Within PBEsol ΔSCF on r²SCAN+rVV10 geometries, a surface Ni atom (bonded to 4 Si, and to Cl of the adsorbate; 0.2 Å above the adsorbate-free surface's top heavy atom) beside reacted SiMe2Cl2 (split into C2H6ClSi (on Ni and Si) and Cl (on Si)) on bare NiSi(010), in the setting Pnma, whose b is the shortest axis (coverage 0.89 per nm²) (remark: its lab check passed, but had no case like this; the thin slab distorts; the surface is metastable, as it has a lower form; other products may be lower) is found to have a core-level Ni 2p3/2 binding-energy shift (relative to the substrate's own line) of -0.88 eV.